* CaIn2As2 in R-3m: PET-OMAD-S (machine-learned potential) bulk modulus 49 GPa
* Ag2RbFrTe2 in P-3m1, #164: PET-MAD-S 1.6+D3(BJ) (machine-learned potential) bulk modulus 25 GPa
* AuSr2Sb in Amm2, #38: PET-OMAD-S (machine-learned potential) bulk modulus 41 GPa
* cubic SnMg2: PBEsol bulk modulus 44 GPa; vs experiment: bulk modulus = 41.3 GPa (Voigt average from measured stiffnesses)
* Al6CuRh in Cmmm, #65: PET-OMAD-S (machine-learned potential) bulk modulus 104 GPa
* ordered Cd0.4Zn0.6S0.2Se0.8 in R3m, #160: PET-OMat-S (machine-learned potential) bulk modulus 52 GPa
* LuBaTe2 in R-3m, #166: PBEsol bulk modulus 49 GPa
* Sc4LaP4As in Imm2, #44: PBEsol bulk modulus 92 GPa